Computed values

* O on B's site beside Cl on N's site in free-standing monolayer h-BN: HSE06 (remark: the same atoms are lower as another defect; such sites, shapes and spins missed their lab check) distance from the O atom to its nearest neighbour, B (charge 0) 1.46 Å, Bader charge of the O atom (charge 0) -0.96 e, distance from the Cl atom to its nearest neighbour, B (charge 0) 1.78 Å, Bader charge of the Cl atom (charge 0) -0.73 e, net spin moment (charge -1) 0.0 μB, distance from the O atom to its nearest neighbour, B (charge -1) 1.42 Å